Simulation summary

formula & symmetry & case & method & energy of substitution [eV] \\
\hline
CaYSe$_{2}$ & R-3m & Cl-for-Se substitution, site fraction 1/14 & r²SCAN+D3(BJ) & 1.10 \\
WMo$_{4}$Ge$_{10}$ & Fmmm & As-for-Ge substitution (next to 5 Ge, 2 Mo and 3 W), site fraction 1/30 & r2SCAN & 0.23 \\
TaVMo6 & P4/mmm & Sc substituting for Ta, 1 in 4 & PBEsol & 0.90 \\
Pd$_{2}$InS$_{3}$ & P-3m1 & Sn-for-In substitution, site fraction 1/6 & SevenNet-l3i5 (machine-learned potential) & 0.08 \\